Computed values

With r²SCAN, we obtain for zinc blende InAs (#216) a formation energy of -0.39 eV/atom. When it is measured, the formation enthalpy is -58.6 kJ/mol, or -0.304 eV/atom (298 K).